compound  system  theory  remark  lowest unoccupied level of the slab (after the step, with any gaseous product gone, relative to vacuum) [eV]
H-Ge(111) surface with each top Ge atom singly terminated  etch step (*Ge)GeH(OH)2 + HF(g) → *GeH + GeHF(OH)2(g) (HF breaking the last Ge-Ge back bond), 1.25 nm² cell  HSE06-D3(BJ)//r2SCAN+rVV10  its k-points omit Γ, so the gap may be too wide  -3.05